| Crystal | Symmetry | Method | Formation energy [eV/atom] |
|---|---|---|---|
| BaLaMnFeO6 | No. 146 | r2SCAN+U | -2.66 |
| Ta4Si3 | No. 162 | r2SCAN | -0.52 |
| MoGaB | No. 63 | r2SCAN | -0.32 |
| Hg3BeS4 | No. 13 | r2SCAN+rVV10 | -0.40 |
| Zr3Ti2Fe2Pd4Sn5 | No. 137 | PBEsol | -0.62 |
| ZnZrTe3 | No. 11 | r2SCAN+rVV10 | -0.82 |
| AuBO2 | No. 1 | r2SCAN | -1.57 |
| cadmium orthosilicate | No. 139 | r2SCAN | -1.82 |
| GeSbSe4 | No. 2 | r2SCAN+rVV10 | -0.22 |
| La2Cu2O5 | Pbam | r2SCAN+U | -2.45 |
| Y2NF3 | No. 132 | r2SCAN | -3.57 |
| LuRu2Sn | No. 225 | r2SCAN | -0.43 |